| Crystal | Space group | Case | Method | Remark | Result |
|---|---|---|---|---|---|
| orthorhombic Al3Ni | No. 62 | defect pair of a vacancy on the Al sublattice and a C interstitial (V_Al–C_i), vacancy on the 4c Al site | r2SCAN + defect scattering theory | not checked against measurements | orientationally averaged specific residual resistivity (dilute limit) 32.6 μΩ cm per at.%; specific residual resistivity along the a axis (dilute limit) 33.9 μΩ cm per at.%; b-axis residual resistivity per atomic percent in the dilute limit 24.3 μΩ cm per at.%; residual resistivity increase per at.% of defects along [001], dilute limit 39.6 μΩ cm per at.% |
| Cl on O's site in amorphous In-Ga-Zn oxide (In:Ga:Zn = 3:2:1) | - | charge +1, as a chloride ion, with Cl bonded to Ga at 2.45 Å, In at 2.50 Å, In at 2.56 Å, In at 2.66 Å | DFT (r2SCAN) | a learned potential made the glass | wavenumber of the highest harmonic normal mode of the defect in a frozen host 309 cm⁻¹; Bader charge of that Cl -0.62 e |
| adsorbed OCHCHCO on Rh(100) | - | - | r2SCAN+rVV10//rev-vdW-DF2 | the same calculation in rev-vdW-DF2 missed its lab check | adsorption energy E_ads (negative = bound) -3.53 eV; reaction energy to form it from the gases H2O, CH4 and H2 3.19 eV |
| cubic Y2O3 | Ia-3 | N on O's site next to interstitial H, charge 0, C1 symmetry | RPBE at r2SCAN's lattice | - | H···A distance (A = nearest acceptor faced by the defect H, here O) 2.161 Å; d(N–H) at the defect 1.038 Å |
| clean InN (11-20) | - | reaction AlCH3(g) → AlCH3* (adsorption of a growth species), 1.40 nm² cell | RPBE//r2SCAN+rVV10 | not checked against measurements | adsorbate binding energy E_b (negative if bound) -2.52 eV |
| m-HfO2(010) between two Mo(110) contacts (5.6 extra O/nm²) | - | O atom (bonded to 2 Hf at 2.02 to 2.06 Å and 1 Mg at 2.06 Å; bonded to the added Mg; 4.5 Å into the monoclinic HfO2(010) from the electrode's outer plane) at Mg on Hf's site (3.2 Å into the monoclinic HfO2(010) from the electrode's outer plane) in a stack | r2SCAN ΔSCF | atoms' shifts narrowly missed their lab check; one small model of the interface; the shift's zero is unsure by a few tenths of an eV | oxygen 1s core-electron binding energy relative to its average between 3 and 5.5 Å from the metal in defect-free monoclinic HfO2(010) -0.77 eV |
| O vacancy near the interface of m-HfO2(001) on a-SiO2 | - | 1.5 Å into the monoclinic HfO2 from interface 1, at a site bonded to 3 Hf | TASK | one site in one model; a lower state of another sort isn't counted; the same calculation in HSE06 missed its lab check | effective correlation energy U (negative for negative-U behavior), charge state +1 0.68 eV |
| reactant complex of the gas-phase ligand exchange Ru(MeCp)2 + AlCl3 → Ru(MeCp)Cl + Al(MeCp)Cl2 | - | singlet | r2SCAN-D4//ωB97X-D3(BJ) | not checked against measurements | enthalpy relative to the separated reactants at 298 K -71.0 kJ/mol |
| zinc-blende GaSb | F-43m | Ga on Sb's site next to Ga on Sb's site, in its lowest form at each charge | hybrid DFT (HSE06) | the pair may not be bound; not checked against measurements | charge-state transition level (-3/-2) referenced to the VBM 0.66 eV |
| Y-doped BaZrO3 perovskite with 1 Y on Zr sites and 1 interstitial hydrogen per 8 f.u. | - | lowest arrangement found, stress-free, space group P1, pseudocubic axes a ≤ b ≤ c | DFT (PBEsol) | not checked against measurements | lattice parameter along the a axis 4.180 Å; lattice constant b 4.206 Å; unit-cell dimension c 4.220 Å; V per formula unit 74.19 Å³; average bond angle at the anions bridging octahedra 167.9 degrees; max. cell-angle deviation from 90° 0.4 degrees |
| interstitial H near the interface of Al2O3 on As-terminated GaAs(001) | - | 3.5 Å into the amorphous Al2O3 from interface 2, the lower As-terminated (001) face of GaAs against Al2O3, bonded to 1 O at charge +1, bonded to 1 Al at charge -1 | hybrid DFT (HSE06) | one site in one model; shallow levels aren't counted; its depth differs with its charge | charge state with minimum formation energy at the GaAs VBM 1 e; favored charge state under n-type-limit conditions, E_F = E_C of GaAs -1 e |
| clean GaN(10-10) surface | - | Al atom (in CH3AlCl; bonded to C and Cl, and to 2 N and Ga of the surface) of reacted AlMe2Cl (split into CH3AlCl (on Ga and N) and CH3 (on Ga)), coverage 1.01 per nm² | r2SCAN ΔSCF on r2SCAN+rVV10 geometries | its lab check passed, but had no case like this; its calibration, in a metal, may not carry over; other products may be lower | binding energy E_b of the aluminum 2p3/2 level with respect to the vacuum level of the surface without adsorbates (calibrated to one measured line) 78.90 eV |
| a shorted capacitor of polar (Pca21) Hf0.5Zr0.5O2 (001) between W(110) electrodes | - | 8 cation planes thick, ordered alloy, bcc W strained to fit the film, abrupt single-domain model, polarization counted from cubic fluorite, with Mo in place of all the outermost cations and 1 O added for each outermost cation at its top interface, polarized away from the top interface | PBEsol with a finer k-mesh on r2SCAN+rVV10 geometries | the same calculation in HSE06 missed its lab check; sensitive to spin | electron Schottky barrier height with polarization pointing away from the interface 1.90 eV; electron barrier height for polarization directed toward the interface 1.75 eV; hole SBH at the interface on the tail side of the polarization vector 2.17 eV; depth of the valence-band maximum below the electrode Fermi level (P toward the interface) 2.32 eV |
| [WO2F2(OH)2]³⁻ anion in water | - | octahedral, doublet | ωB97M-V/SMD//B3LYP-D4 with no outer waters | - | intrinsic atomic orbital partial charge on tungsten 1.85 e; IAO charge per coordinated F (avg.) -0.75 e; mean q_IAO per OH ligand -0.64 e; average oxo ligand charge (IAO) -1.04 e; partial charge on the most positive H atom from intrinsic atomic orbital analysis 0.362 e; W spin population 0.85 |
| gaseous SnCl2(NCMe) | - | name: (acetonitrile)dichlorotin | binary-encounter-Bethe (BEB) theory on G0W0 levels//ωB97X-D3(BJ) | not checked against measurements | electron-impact ionization rate constant (Maxwellian EEDF, T_e = 2 eV) 5.1e-16 m³/s; electron-impact ionization rate constant (Maxwellian EEDF, T_e = 3 eV) 4.2e-15 m³/s; electron-impact ionization rate constant (Maxwellian EEDF, T_e = 5 eV) 2.7e-14 m³/s; electron-impact ionization rate constant (Maxwellian EEDF, T_e = 10 eV) 1.3e-13 m³/s |
| orthorhombic titanium monosilicide | No. 62 | vacancy-mediated migration of Bi, on Si's site, paired with a vacancy of Si, axes b < c < a | PBEsol on r2SCAN geometries | the same calculation in r2SCAN missed its lab check; an upper bound | Q at fixed vacancy concentration 2.54 eV |
| P(ads) on the Ti (0001) facet | - | 1.9 P atoms/nm², most stable site | rev-vdW-DF2 | magnetic, but relaxed without spin | maximum relaxation distance of any host atom 0.34 Å; host strain energy E_strain 0.37 eV |
| reaction Cu(Me-amd)* → Cu* + Me-amd* on Al-terminated θ-CuAl2(001) precovered with 15.7 Al per nm² | - | 1.46 nm² cell, Me-amd: N,N'-dimethylacetamidinate | optB88-vdW//rev-vdW-DF2 | the same calculation in rev-vdW-DF2 missed its lab check on clean surfaces' barriers; the clean surface was searched harder than the layer; the clean surface's value is doubtful | transition-state energy relative to that on the clean surface, both referenced to the gas phase -0.14 eV |
| amorphous In-Ga-Zn oxide (In:Ga:Zn = 2:1:2) | - | In atom (bonded to 5 O; 2.85 Å from the defect) at interstitial H (charge -1; as a hydroxyl; nearest metals Zn at 2.5 Å, In at 2.8 Å, In at 3.0 Å, In at 3.1 Å and Zn at 3.2 Å) | DFT (r2SCAN) | such values missed their lab check, which had only other elements; a learned potential made the glass; metals trap two of the electrons, and in HSE06 such forms are almost never as stable as charge +1 | ¹¹⁵In quadrupolar coupling constant C_Q -257 MHz; asymmetry parameter η of the electric field gradient tensor 0.63 |
| Ru self-diffusion along the (10-13)[1-210] symmetric tilt grain boundary in hcp Ru | - | - | RPBE | the same calculation in r2SCAN missed its lab check | vacancy migration barrier along [1-210] (Ru vacancy) 0.88 eV; vacancy migration barrier along [30-3-2] (Ru vacancy) 2.44 eV; energy barrier for migration of ruthenium self-interstitials parallel to [1-210] 0.74 eV; energy barrier for migration of ruthenium self-interstitials parallel to [30-3-2] 3.07 eV |
| cubic carbon | No. 227 | defect pair of a Si substitutional and a Mg substitutional (Si_C–Mg_C), charge -1, spin 1/2, about Cs symmetry, nucleus: Si with 4 C at 1.83 to 1.94 Å and 1 Mg at 2.22 Å, part of the defect, 1.94 Å from the atom with the most spin | DD-PBE0 on HSE06 geometries | the isotropic part lacks core polarization | isotropic HFCC of ²⁹Si -2.14 MHz; axial component b of the ²⁹Si hyperfine tensor (A∥ = a + 2b) -3.34 MHz |
| zinc-blende GaP | F-43m | Mn on Ga's site, net spin 4 μB at charge 0 and 5 μB at charge -1 | DFT (r2SCAN) | such values missed their lab check | E(q = 0, R_eq of q = -1) − E(q = 0, R_eq of q = 0) 0.08 eV; S (q = 0, from the q = -1 geometry) 3.8; effective phonon energy ħΩ in charge state 0, along the 0/-1 configuration coordinate 17 meV; E(q = -1, R_eq of q = 0) − E(q = -1, R_eq of q = -1) 0.10 eV; S (q = -1, from the q = 0 geometry) 4.2; effective phonon energy ħΩ in charge state -1, along the 0/-1 configuration coordinate 19 meV |
| rhombohedral yttrium oxide fluoride | - | Pt atom occupying an Y lattice site (Pt_Y) | DFT (r2SCAN) | this charge state isn't settled | Q_Bader(Pt), q = +1 1.56 e |
| bromine solute at the Σ9 (114)[1-10] coincidence-site-lattice symmetric tilt boundary in bcc molybdenum | - | most stable site, one solute atom per 0.84 nm² | DFT (r2SCAN) | - | nearest Mo neighbour distance from the Br solute 2.58 Å; q_Bader of the Br solute -0.60 e; volume of the Voronoi polyhedron around the Br solute 19.8 Å³ |
| amorphous In-Ga oxide (In:Ga = 2:1) | - | O atom (bonded to 3 In; to 2 In and 1 Ga without the defect; 3.82 Å from the defect) at an O vacancy holding one H (charge -1; as H on metal; the missing O was bonded to 2 In and 2 Ga; nearest metals In at 1.6 Å, In at 2.0 Å, Ga at 2.2 Å, Ga at 3.0 Å and Ga at 3.3 Å) | LAK on r2SCAN geometries | such values missed their lab check; a learned potential made the glass; it may ionize in a larger cell; metals trap two of the electrons, and in HSE06 such forms are almost never as stable as charge +1; includes a lasting rearrangement of the glass | C_Q(¹⁷O) -2.51 MHz |
| Pca2₁ HfO2 with 6.25% Y on cation sites, compensated by vacancies on 1.56% of O sites | - | (001) film at +2% biaxial strain, one quasi-random Hf30Y2O63 cell, uniform polarization reversal through the tetragonal structure | HSE06 on r2SCAN+rVV10 geometries | the tetragonal structure is no minimum here, so the path may pass by others | calculated energy gap (at the transition state) 5.45 eV |
| atomic Cl adsorbed on Si-terminated C54-TiSi2(111) precovered with 10.3 CH3 per nm² | - | 1.36 nm² cell | RPBE//rev-vdW-DF2 | the same calculation in rev-vdW-DF2 missed its lab check on clean surfaces; the surface itself rearranges; the layer rearranges into a higher form than its reference, and a lower one may exist; an adsorbed state may be short-lived; the layer has a lower arrangement that the search missed; may include a further rebuilding of the surface | adsorption energy E_ads (negative = bound) -2.54 eV |
| Al3Ir | P63/mmc | free-standing 0.77 nm thick (0001) film, 6 atomic layers, both faces Al-terminated and cut 1.32 Å above the next Al/Ir layer, 300 K, current along [11-20] | DFT (r2SCAN) | not checked against measurements; magnetic here, unlike the bulk, perhaps spuriously; another spin state competes | ballistic electrical conductance per unit transverse length 5.51 G₀/nm; ballistic conductance normalised to cross-sectional area 0.552 ×10¹⁵ S/m²; per-area ballistic conductance ratio (G/A)/(G/A)_bulk 2.35; σ/σ_bulk (same constant τ) 2.68; fraction of the ballistic conductance carried by the more conductive spin channel 50 % |
| NbOI2-type NbOClI monolayer, Cl above / I below | - | in a form with the cell's two metals shifted opposite ways, on the polar form's lattice | DFT (PBEsol) | not checked against measurements | energy relative to the polar phase 1.74 meV per 8-atom cell |
| α-quartz silicon(IV) oxide | No. 154 | defect pair of a Sn atom occupying a Si lattice site and an Al atom occupying a Si lattice site (Sn_Si–Al_Si), charge 0, spin 1/2, about C1 symmetry, nucleus: O with 1 Si at 1.59 Å and 1 Al at 1.69 Å, 2.67 Å from the atom with the most spin | r2SCAN on HSE06 geometries | HSE06, which gave the structure, may spread the hole too far; in a test radical the isotropic part was over 25% off the all-electron value | a_iso(¹⁷O) -6.39 MHz; anisotropic part b of the ¹⁷O hyperfine interaction (A∥ = a_iso + 2b) -12.1 MHz |
| the gas-phase protolysis B(CH3)3 + HBr → BBr(CH3)2 + CH4 | - | - | CCSD(T)//ωB97X-D3(BJ) | the same calculation in ωB97M-V missed its lab check on activation energies; its basis overbinds saddles with such heavy atoms, so the barrier is probably too low | activation enthalpy at 298 K relative to the separated reactants on the singlet surface 68.6 kJ/mol |
| an extra Ni atom in amorphous Y2O3 | - | charge +1, mean over cells | DFT (r2SCAN) | a learned potential made the glass | Bader charge of nickel (Ni) at the beginning of the diffusion hop 0.56 e; net spin moment at the start of migration 1 μ_B; nearest-neighbor distance of Ni in the initial state of migration 1.87 Å; strain energy of the amorphous host at the initial state of the hop -0.91 eV |